Calculated properties

Zr2Ni3Si (No. 194) by DFT-r2SCAN => average energy of a set of vacancies 1.47 eV
YMgCu4 (F-43m) by DFT-r2SCAN => average energy of a set of vacancies 1.29 eV
Y2BeSi (No. 38) by DFT-r2SCAN => average energy of a set of vacancies 2.26 eV
Sr53Sn27 (No. 216) by DFT-r2SCAN => average energy of a set of vacancies 1.57 eV
ThSi2-type BaGe2 (I41/amd) by DFT-r2SCAN => average energy of a set of vacancies 1.13 eV
Zr2CrAl3 (No. 166) by DFT-r2SCAN => average energy of a set of vacancies 1.85 eV
LuZrBe2Si2 (No. 164) by DFT-r2SCAN => average energy of a set of vacancies 2.69 eV
ScHfCo2Si2 (No. 31) by DFT-r2SCAN => average energy of a set of vacancies 2.54 eV